We ran r²SCAN molecular dynamics on one impact of a neutral 25 eV He atom on bare W(100) (incident along the normal, on a line that passes 1.41 Å from W at the top and 1.74 Å from W at the top, slab at 0 K, depths below the host's highest atom, negative above it) (remark: one trajectory, not a mean) and found that its E$_{kin}$ of the projectile at 12.4 fs is 10.14 eV, its E$_{kin}$ of the projectile at 13.4 fs is 4.62 eV, its E$_{kin}$ of the projectile at 21.9 fs is 7.62 eV, its E$_{kin}$ of the projectile at 29.8 fs is 18.47 eV, its E$_{kin}$ of the projectile at 34.1 fs is 19.96 eV and its E$_{kin}$ of the projectile at 40.3 fs is 20.25 eV.